TbPd2Ge2 (I4/mmm) / r2SCAN / E_form: -0.8 eV atom⁻¹